DFT (r2SCAN) gives monoclinic Pd₂Au₅Zn₅ (C2/m) a real relative permittivity (n² − k²) at 633 nm of -17 and an ε″(633 nm) of 7.3.
DFT (r2SCAN) predicts that trigonal Zr₂Ni₃AgAl₂ (P3m1) has a real relative permittivity (n² − k²) at 633 nm of 12 and an ε″(633 nm) of 16.
DFT (r2SCAN) gives tetragonal CaRhPtGa₂ (I4̄m2) a real relative permittivity (n² − k²) at 633 nm of -3.4 and an ε″(633 nm) of 20.
DFT (r2SCAN) predicts that tetragonal Cs₃Ag₂ZnF₉ (P4/mmm) has a real relative permittivity (n² − k²) at 633 nm of 0.07 and an ε″(633 nm) of 0.37.
r2SCAN+rVV10 predicts that monoclinic Ba₂YIn₂Bi₄ (C2/m) has a real relative permittivity (n² − k²) at 633 nm of 10 and an ε″(633 nm) of 14.
DFT (r2SCAN) predicts that La2Pd4AlSn (P-3m1) has a real relative permittivity (n² − k²) at 633 nm of -2.1 and an ε″(633 nm) of 8.6.
DFT (r2SCAN) gives orthorhombic Y₅ScPd₆ (Immm) a real relative permittivity (n² − k²) at 633 nm of -6.8 and an ε″(633 nm) of 8.5.
DFT (r2SCAN) gives tetragonal YNi₂Ga₂ (I4/mmm) a real relative permittivity (n² − k²) at 633 nm of -10 and an ε″(633 nm) of 14.
DFT (r2SCAN) gives Ba2AgAu (Amm2) a real relative permittivity (n² − k²) at 633 nm of -3.6 and an ε″(633 nm) of 7.7.
DFT (r2SCAN) gives tetragonal BaPdSi₃ (I4mm) a real relative permittivity (n² − k²) at 633 nm of 1.4 and an ε″(633 nm) of 12.
DFT (r2SCAN) gives monoclinic Pd₈ZnAl₂ (C2/m) a real relative permittivity (n² − k²) at 633 nm of -7.7 and an ε″(633 nm) of 17.
DFT (r2SCAN) gives Sr3Cu4Au2 (C2/m) a real relative permittivity (n² − k²) at 633 nm of -4.3 and an ε″(633 nm) of 11.
DFT (r2SCAN) gives tetragonal Pt₉Cu₂Zn (P4/mmm) a real relative permittivity (n² − k²) at 633 nm of -19 and an ε″(633 nm) of 23.
DFT (r2SCAN) gives PaSi2 (P6/mmm) a real relative permittivity (n² − k²) at 633 nm of -2.4 and an ε″(633 nm) of 14.
DFT (r2SCAN) gives monoclinic AgGa₄Al (C2/c) a real relative permittivity (n² − k²) at 633 nm of -38 and an ε″(633 nm) of 28.
DFT (r2SCAN) gives orthorhombic Hf₃P₂ (Pnma) a real relative permittivity (n² − k²) at 633 nm of 2.5 and an ε″(633 nm) of 19.
DFT (r2SCAN) predicts that Ti2NbZn3 (P4/mmm) has a real relative permittivity (n² − k²) at 633 nm of 2.3 and an ε″(633 nm) of 19.
DFT (r2SCAN) predicts that monoclinic Nb₈Sn₂Ge (C2/m) has a real relative permittivity (n² − k²) at 633 nm of 5.3 and an ε″(633 nm) of 28.
r2SCAN+rVV10 predicts that trigonal PtTeSe (P3m1) has a real relative permittivity (n² − k²) at 633 nm of 5.1 and an ε″(633 nm) of 27.
r2SCAN+rVV10 gives AgICl (C2/m) a real relative permittivity (n² − k²) at 633 nm of -5.1 and an ε″(633 nm) of 3.5.
DFT (r2SCAN) predicts that Y5AgSi2 (I4/mcm) has a real relative permittivity (n² − k²) at 633 nm of -3.1 and an ε″(633 nm) of 11.
DFT (r2SCAN) gives tetragonal TiPd₄Zn₂Ga (P4/mmm) a real relative permittivity (n² − k²) at 633 nm of 4.6 and an ε″(633 nm) of 23.
DFT (r2SCAN) gives hexagonal Ti₄GeC₂S (P6̄m2) a real relative permittivity (n² − k²) at 633 nm of 0.08 and an ε″(633 nm) of 19.
DFT (r2SCAN) predicts that rhombohedral CaCu₄Sb₂ (R3̄m) has a real relative permittivity (n² − k²) at 633 nm of 11 and an ε″(633 nm) of 19.
DFT (r2SCAN) gives hexagonal Hf₄Ga₃ (P6/mmm) a real relative permittivity (n² − k²) at 633 nm of 3.5 and an ε″(633 nm) of 23.
DFT (r2SCAN) gives Pt2ZrGa (Cmcm) a real relative permittivity (n² − k²) at 633 nm of 8.2 and an ε″(633 nm) of 24.
DFT (r2SCAN) predicts that tetragonal IrAl₃ (P4₂/mnm) has a real relative permittivity (n² − k²) at 633 nm of 12 and an ε″(633 nm) of 24.
r2SCAN+rVV10 gives Sr4NTe2 (I4/mmm) a real relative permittivity (n² − k²) at 633 nm of 3.1 and an ε″(633 nm) of 0.58.
DFT (r2SCAN) predicts that TiMoGe4 (C2/m) has a real relative permittivity (n² − k²) at 633 nm of 8.4 and an ε″(633 nm) of 25.
DFT (r2SCAN) predicts that Nb2WRh (P4/mmm) has a real relative permittivity (n² − k²) at 633 nm of -11 and an ε″(633 nm) of 39.
DFT (r2SCAN) predicts that monoclinic Sr₃Pd₇Sb₂ (P2/m) has a real relative permittivity (n² − k²) at 633 nm of 0.15 and an ε″(633 nm) of 14.
DFT (r2SCAN) gives orthorhombic Ac₂Ni₂In (Cmmm) a real relative permittivity (n² − k²) at 633 nm of -4.0 and an ε″(633 nm) of 21.